Computed values

Within r2SCAN+rVV10, atomic N adsorbed on bare TiN(111), ending in Ti (coverage 1.08 per nm²) (remark: the slab's magnetism is unchecked; the slab's magnetism is probably much exaggerated) is found to have a shortest adsorbate–surface N–Ti distance of 1.92 Å.